Calculated properties

PdAuS2 in R-3m
functional: r2SCAN
Pd-projected spin moment magnitude from a calculation with spin-orbit coupling: 0.24 Bohr magnetons

HgPuO2(TeO3)2 in C2/m
functional: r²SCAN+rVV10
Pu-projected spin moment magnitude from a calculation with spin-orbit coupling: 1.54 Bohr magnetons

EuOsRhSi2 in I-4m2
functional: r2SCAN
Eu-projected spin moment magnitude from a calculation with spin-orbit coupling: 6.64 Bohr magnetons
net spin moment with SOC: 6.77 μB per formula unit

ScHfNiIr in F-43m
functional: r2SCAN
Ni-projected spin moment magnitude from a calculation with spin-orbit coupling: 0.45 Bohr magnetons

NaBa3US6 in R-3c
functional: r²SCAN+rVV10
U-projected spin moment magnitude from a calculation with spin-orbit coupling: 1.08 Bohr magnetons

Ba3MnPuS6 in R-3c
functional: r²SCAN+rVV10
Mn-projected spin moment magnitude from a calculation with spin-orbit coupling: 4.16 Bohr magnetons
Pu-projected spin moment magnitude from a calculation with spin-orbit coupling: 4.01 Bohr magnetons
net spin moment with SOC: 8.83 μB per formula unit

Mn2Ta2O7 in C2/m
functional: r²SCAN+U
Mn-projected spin moment magnitude from a calculation with spin-orbit coupling: 4.18 Bohr magnetons

Na5UO6 in C2/m
functional: r2SCAN
O-projected spin moment magnitude from a calculation with spin-orbit coupling: 0.09 Bohr magnetons
net spin moment with SOC: 0.61 μB per formula unit

Rb2PuF5 in Pnma
functional: r²SCAN+U
Pu-projected spin moment magnitude from a calculation with spin-orbit coupling: 4.24 Bohr magnetons

NiPd7Pt4 in P-3m1
functional: r2SCAN
Ni-projected spin moment magnitude from a calculation with spin-orbit coupling: 1.13 Bohr magnetons
Pd-projected spin moment magnitude from a calculation with spin-orbit coupling: 0.26 Bohr magnetons
net spin moment with SOC: 0.26 μB per formula unit

TiNbAuGa in Pmmm
functional: r2SCAN
Ti-projected spin moment magnitude from a calculation with spin-orbit coupling: 0.43 Bohr magnetons

MnNiIr2 in P4/mmm
functional: r2SCAN
Mn-projected spin moment magnitude from a calculation with spin-orbit coupling: 3.32 Bohr magnetons
net spin moment with SOC: 3.16 μB per formula unit

AuTeO4 in P21/c
functional: r2SCAN
Au-projected spin moment magnitude from a calculation with spin-orbit coupling: 0.33 Bohr magnetons

MgMn5I12 in C2/m
functional: r²SCAN+U+rVV10
Mn-projected spin moment magnitude from a calculation with spin-orbit coupling: 4.63 Bohr magnetons
net spin moment with SOC: 5.00 μB per formula unit

Eu2H3I in P-3m1
functional: r2SCAN
Eu-projected spin moment magnitude from a calculation with spin-orbit coupling: 6.64 Bohr magnetons
net spin moment with SOC: 13.96 μB per formula unit

La2GaSn in Amm2
functional: r2SCAN
La-projected spin moment magnitude from a calculation with spin-orbit coupling: 0.18 Bohr magnetons
net spin moment with SOC: 1.02 μB per formula unit

LiGdPt4 in F-43m
functional: r2SCAN
Gd-projected spin moment magnitude from a calculation with spin-orbit coupling: 7.05 Bohr magnetons
net spin moment with SOC: 7.21 μB per formula unit

MnAu3 in P4/mmm
functional: r2SCAN
Mn-projected spin moment magnitude from a calculation with spin-orbit coupling: 4.24 Bohr magnetons

EuThPd2 in P21/m
functional: r2SCAN
Eu-projected spin moment magnitude from a calculation with spin-orbit coupling: 6.79 Bohr magnetons

FeAu2ScO6 in C2/c
functional: r²SCAN+U
Fe-projected spin moment magnitude from a calculation with spin-orbit coupling: 3.90 Bohr magnetons

La2IrPd3As4 in P-4m2
functional: r2SCAN
Ir-projected spin moment magnitude from a calculation with spin-orbit coupling: 0.14 Bohr magnetons
net spin moment with SOC: 0.23 μB per formula unit

Ba2CuUO6 in I4/mmm
functional: r²SCAN+U
Cu-projected spin moment magnitude from a calculation with spin-orbit coupling: 0.69 Bohr magnetons

Hf2Co6B in Fm-3m
functional: r2SCAN
Hf-projected spin moment magnitude from a calculation with spin-orbit coupling: 0.19 Bohr magnetons
Co-projected spin moment magnitude from a calculation with spin-orbit coupling: 0.70 Bohr magnetons
net spin moment with SOC: 2.93 μB per formula unit

PuOs2Si2 in I4/mmm
functional: r2SCAN
Pu-projected spin moment magnitude from a calculation with spin-orbit coupling: 4.70 Bohr magnetons
net spin moment with SOC: 5.15 μB per formula unit